Computed values

Formula; Space group; Case; Theory; net unpaired spin on all carbon atoms combined [electrons]; net unpaired spin on all phosphorus atoms combined [electrons]; net unpaired spin on all silicon atoms combined [electrons]
3C-SiC; F-43m; P on Si's site next to a vacancy of Si, 3C polytype, charge -1, spin 1, about Cs symmetry; r²SCAN on HSE06 geometries; 1.94; 0.00; 0.06